- rhombohedral CsFeF6 (R-3m): HSE electron band mass 2.49 mₑ
- monoclinic SrCd2F6 (C2/m): r²SCAN electron band mass 0.58 mₑ
- orthorhombic ordered Al0.625Ga0.375N (C222): r²SCAN electron band mass 0.35 mₑ
- Ga6AlInAs7Sb (Cm), -1.5% uniaxial strain along [001]: GGA-PBEsol (remark: doubtful: the gap is so narrow that the bands may be inverted) electron band mass 0.03 mₑ
- rhombohedral LiZnSeH (R-3m): r²SCAN electron band mass 0.51 mₑ
- orthorhombic SnGeO3 (Cmcm): AM05 electron band mass 0.44 mₑ
- monoclinic Pb2Sn6Se7S (Cm): r²SCAN electron band mass 0.22 mₑ
- tetragonal Rb2KNbO4 (I-42m): GGA-PBEsol electron band mass 0.60 mₑ
- rhombohedral ordered AlP0.2Sb0.8 (R3m), +1.5% isotropic strain within the (0001) plane: HSE electron band mass 0.17 mₑ
- tetragonal Cs2GaH4F (P4/mmm): mTASK electron band mass 0.53 mₑ
- triclinic C5H6N2O5 (P-1), +2.4% isotropic strain within the (001) plane: r2SCAN+D3(BJ) (remark: doubtful) electron band mass 6.37 mₑ
- anti-Ruddlesden–Popper Ca4Bi2O, +0.5% [100] uniaxial strain: WC electron band mass 0.19 mₑ
- HfRe2S3Se2Te (Cm): LAK electron band mass 1.19 mₑ
- A-type yttrium oxide: GGA-PBEsol electron band mass 0.77 mₑ
- trigonal Mo2S2SeTe (P3m1), (0001) in-plane biaxial strain of -3%, no out-of-plane cell relaxation: rev-vdW-DF2 electron band mass 0.48 mₑ
- rhombohedral ordered AlAs0.75Sb0.25 (R3m): HSEsol electron band mass 0.31 mₑ
- BeO (P42/mnm), -2% uniaxial strain along [100]: r2SCAN-L electron band mass 0.60 mₑ
- wurtzite aluminum phosphide, -0.75% isotropic strain within the (0001) plane: DFT-LDA electron band mass 0.31 mₑ
- rhombohedral KBa2O6Br (R-3): r²SCAN electron band mass 0.66 mₑ
- monoclinic CsKPH5 (Cm): SCAN (remark: doubtful) electron band mass 0.81 mₑ
- monoclinic C10H10Br6IN2P (C2/m): DFT-LDA electron band mass 0.69 mₑ
- trigonal ZrHfSnSe6 (P3m1): r2SCAN+rVV10 electron band mass 0.45 mₑ
- C6H18Cr2N12 (R-3), at 4 GPa: r2SCAN+rVV10 electron band mass 2.81 mₑ
- C20H8S2 (P21/c): r2SCAN+D3(BJ) electron band mass 9.23 mₑ